formula	space group	system	method	remark	result
ordered Ga0.375Al0.625P0.5As0.5	R3m, No. 160	neutral arsenic vacancy (VAs) (next to 4 Al), 48-atom simulation cell	HSE	-	calculated gap between filled and empty levels 0.000 eV
ScHfIrPd	F-43m	(110) surface, 6.9 Å film	HISS+SOC	doubtful: it includes the strain energy of another functional's geometry	surface energy 1.66 J/m²
Ag2GeS3(001) slab	P21/c, No. 14	thickness t = 11.7 Å	HSE	-	electron affinity 3.47 eV
Au2Zn2In	P4/mbm	(100) surface, 7.8 Å film	PBEsol+SOC	doubtful	work function 4.57 eV